First-principles data

Task: estimate the DD-PBE0 on HSE06 geometries result for As on Si's site next to interstitial F in α-quartz SiO2 (P3221) (charge +1, spin 1/2, about C1 symmetry, nucleus: F with 1 O at 1.93 Å, part of the defect and with the most spin).
Answer: isotropic ¹⁹F hyperfine coupling a 703 MHz, axial ¹⁹F hyperfine coupling b (A∥ = a + 2b) 1085 MHz and net spin on the atom (in its Voronoi cell) 0.576 electrons